Relaxed structures from a DFT study of Al on Ge's site in GeO2 (P3121)

They can include metastable forms and reference structures, such as a clean host or a free molecule. Learned potentials proposed many of the starting structures, and made any amorphous part.

The perfect supercell (42 Ge and 84 O atoms), relaxed in HISS:
126
Lattice="-2.4936 4.3191 -11.3491 12.4682 -4.3191 0 -9.9746 -8.6383 0" pbc="T T T"
O -9.227 -4.761 -10.811
O -4.24 -4.761 -10.811
O 0.748 -4.761 -10.811
O -6.733 -0.442 -10.811
O -1.746 -0.442 -10.811
O 3.241 -0.442 -10.811
O 8.229 -0.442 -10.811
O -3.732 -7.348 -9.996
O 1.255 -7.348 -9.996
O -6.226 -3.028 -9.996
O -1.238 -3.028 -9.996
O 3.749 -3.028 -9.996
O -3.732 1.291 -9.996
O 1.255 1.291 -9.996
Ge -10.208 -4.319 -9.458
Ge -5.22 -4.319 -9.458
Ge -0.233 -4.319 -9.458
Ge 4.754 -4.319 -9.458
Ge -2.727 0 -9.458
Ge 2.26 0 -9.458
Ge 7.248 0 -9.458
O -6.226 -5.61 -8.919
O -1.238 -5.61 -8.919
O 3.749 -5.61 -8.919
O -3.732 -1.291 -8.919
O 1.255 -1.291 -8.919
O 6.243 -1.291 -8.919
O -1.238 3.029 -8.919
O -1.746 -8.196 -8.105
O -9.227 -3.877 -8.105
O -4.239 -3.877 -8.105
O 0.748 -3.877 -8.105
O 5.735 -3.877 -8.105
O -1.746 0.442 -8.105
O 3.242 0.442 -8.105
Ge -6.117 -6.68 -7.566
Ge -1.13 -6.68 -7.566
Ge 3.857 -6.68 -7.566
Ge -3.624 -2.361 -7.566
Ge 1.363 -2.361 -7.566
Ge 6.351 -2.361 -7.566
Ge -1.13 1.958 -7.566
O -4.497 -6.905 -7.028
O 0.491 -6.905 -7.028
O -6.99 -2.586 -7.028
O -2.003 -2.586 -7.028
O 2.984 -2.586 -7.028
O 7.971 -2.586 -7.028
O 0.491 1.733 -7.028
O -6.99 -6.053 -6.213
O -2.003 -6.053 -6.213
O 2.984 -6.053 -6.213
O -4.497 -1.734 -6.213
O 0.491 -1.734 -6.213
O 5.478 -1.734 -6.213
O 10.465 -1.734 -6.213
Ge -8.611 -6.277 -5.675
Ge -3.624 -6.277 -5.675
Ge 1.363 -6.277 -5.675
Ge 6.351 -6.277 -5.675
Ge -1.13 -1.958 -5.675
Ge 3.857 -1.958 -5.675
Ge 8.844 -1.958 -5.675
O -1.746 -9.08 -5.136
O 3.241 -9.08 -5.136
O -4.24 -4.761 -5.136
O 0.748 -4.761 -5.136
O 5.735 -4.761 -5.136
O -1.746 -0.442 -5.136
O 3.241 -0.442 -5.136
O -8.719 -7.348 -4.322
O -3.732 -7.348 -4.322
O 1.255 -7.348 -4.322
O -6.226 -3.028 -4.322
O -1.238 -3.028 -4.322
O 3.749 -3.028 -4.322
O 8.736 -3.028 -4.322
Ge -2.727 -8.638 -3.783
Ge 2.26 -8.638 -3.783
Ge -5.22 -4.319 -3.783
Ge -0.233 -4.319 -3.783
Ge 4.754 -4.319 -3.783
Ge 9.741 -4.319 -3.783
Ge 2.26 0 -3.783
O 1.255 -9.929 -3.244
O -6.226 -5.61 -3.244
O -1.238 -5.61 -3.244
O 3.749 -5.61 -3.244
O 8.736 -5.61 -3.244
O 1.255 -1.291 -3.244
O 6.243 -1.291 -3.244
O -6.733 -8.196 -2.43
O -1.746 -8.196 -2.43
O 3.242 -8.196 -2.43
O -4.239 -3.877 -2.43
O 0.748 -3.877 -2.43
O 5.735 -3.877 -2.43
O 10.723 -3.877 -2.43
Ge 1.363 -11 -1.891
Ge -6.117 -6.68 -1.891
Ge -1.13 -6.68 -1.891
Ge 3.857 -6.68 -1.891
Ge -3.624 -2.361 -1.891
Ge 1.363 -2.361 -1.891
Ge 6.351 -2.361 -1.891
O 2.984 -11.224 -1.353
O -4.497 -6.905 -1.353
O 0.491 -6.905 -1.353
O 5.478 -6.905 -1.353
O -2.003 -2.586 -1.353
O 2.984 -2.586 -1.353
O 7.971 -2.586 -1.353
O 0.491 -10.372 -0.538
O -6.99 -6.053 -0.538
O -2.003 -6.053 -0.538
O 2.984 -6.053 -0.538
O 7.971 -6.053 -0.538
O 0.491 -1.734 -0.538
O 5.478 -1.734 -0.538
Ge -1.13 -10.596 0
Ge 3.857 -10.596 0
Ge -3.624 -6.277 0
Ge 1.363 -6.277 0
Ge 6.351 -6.277 0
Ge -1.13 -1.958 0
Ge 3.857 -1.958 0

A periodic cell (1 Al, 41 Ge and 84 O atoms, charge -1), relaxed in HSE06:
126
Lattice="-2.4936 4.3191 -11.3491 12.4682 -4.3191 0 -9.9746 -8.6383 0" pbc="T T T"
Ge -3.621 -6.273 -11.331
Ge -1.136 -1.941 -11.328
O -9.201 -4.735 -10.823
O -4.246 -4.726 -10.836
O 0.757 -4.744 -10.825
O -6.747 -0.417 -10.835
O -1.738 -0.415 -10.803
O 3.24 -0.416 -10.845
O 8.229 -0.375 -10.839
O 1.243 -7.339 -9.974
O -6.254 -3.012 -9.977
O -1.262 -3.032 -9.974
O 3.722 -3.009 -9.991
O -3.752 1.344 -9.973
O 1.232 1.302 -9.988
O -3.766 -7.303 -9.942
Ge -10.211 -4.334 -9.464
Ge -5.226 -4.312 -9.459
Ge -0.235 -4.328 -9.455
Ge 4.747 -4.303 -9.46
Ge 2.256 0.001 -9.473
Ge 7.262 0.004 -9.497
Ge -2.778 0.054 -9.47
O -6.254 -5.609 -8.933
O -1.256 -5.627 -8.932
O 3.72 -5.602 -8.931
O -3.752 -1.305 -8.95
O 1.238 -1.303 -8.946
O 6.191 -1.26 -8.933
O -1.253 3.016 -8.919
O -1.783 -8.222 -8.063
O -9.218 -3.899 -8.095
O -4.239 -3.898 -8.086
O 0.759 -3.904 -8.088
O 5.737 -3.884 -8.092
O -1.753 0.399 -8.081
O 3.24 0.421 -8.097
Ge -6.118 -6.682 -7.569
Ge -1.141 -6.7 -7.562
Ge 3.857 -6.681 -7.572
Ge -3.614 -2.355 -7.58
Ge 1.369 -2.363 -7.572
Ge 6.364 -2.341 -7.591
Ge -1.138 1.93 -7.565
O -6.971 -2.59 -7.052
O 3.009 -2.595 -7.051
O -4.486 -6.914 -7.031
O 0.502 -6.925 -7.041
O -1.982 -2.611 -7.043
O 7.991 -2.598 -7.044
O 0.505 1.702 -7.039
O 0.512 -10.365 -6.188
O -6.981 -6.035 -6.201
O -1.986 -6.028 -6.192
O 2.999 -6.043 -6.195
O -4.473 -1.718 -6.201
O 0.51 -1.708 -6.207
O 5.511 -1.718 -6.199
Ge -8.616 -6.281 -5.673
Ge -3.623 -6.262 -5.668
Ge 1.358 -6.27 -5.674
Ge 6.358 -6.271 -5.678
Ge -1.127 -1.951 -5.677
Ge 8.846 -1.957 -5.673
Ge 3.873 -1.947 -5.683
O 3.235 -9.063 -5.151
O 0.745 -4.734 -5.157
O 5.737 -4.738 -5.154
O -1.748 -0.417 -5.157
O 3.256 -0.41 -5.162
O -1.733 -9.054 -5.144
O -4.239 -4.727 -5.145
O -8.737 -7.344 -4.301
O -3.751 -7.334 -4.3
O 1.228 -7.337 -4.302
O -6.261 -3.024 -4.316
O -1.254 -3.018 -4.311
O 3.735 -3.016 -4.317
O 8.702 -3.027 -4.307
Ge -2.726 -8.634 -3.778
Ge 2.245 -8.643 -3.78
Ge -5.224 -4.305 -3.768
Ge -0.22 -4.301 -3.765
Ge 4.75 -4.316 -3.782
Ge 9.72 -4.336 -3.783
Ge 2.256 -0.017 -3.786
O 1.223 -9.94 -3.255
O -6.249 -5.617 -3.266
O -1.247 -5.611 -3.259
O 3.723 -5.614 -3.258
O 8.7 -5.637 -3.271
O 1.257 -1.333 -3.288
O 6.225 -1.295 -3.254
O -6.724 -8.224 -2.42
O -1.737 -8.21 -2.411
O 3.237 -8.218 -2.414
O -4.249 -3.897 -2.397
O 0.802 -3.908 -2.424
O 5.748 -3.9 -2.417
O 10.716 -3.899 -2.425
Ge 1.351 -11.013 -1.883
Ge -6.115 -6.686 -1.899
Ge -1.121 -6.673 -1.887
Ge 3.849 -6.681 -1.886
Ge -3.555 -2.375 -1.88
Ge 6.361 -2.366 -1.884
Ge 1.36 -2.35 -1.857
O 2.999 -11.231 -1.379
O -4.477 -6.922 -1.372
O 0.513 -6.918 -1.357
O 5.486 -6.926 -1.375
O -1.951 -2.576 -1.379
O 3.039 -2.596 -1.409
O 8 -2.596 -1.366
O -4.466 -10.36 -0.51
O 0.504 -10.334 -0.522
O -6.974 -6.045 -0.526
O -1.985 -6.038 -0.517
O 3 -6.041 -0.51
O 7.989 -6.027 -0.546
O 0.548 -1.704 -0.515
Ge 3.856 -10.603 -0.002
Ge -3.624 -6.266 -0.001
Ge 6.366 -6.269 -0.021
Ge 3.856 -1.957 -0.018
Al -1.103 -1.91 -0.002
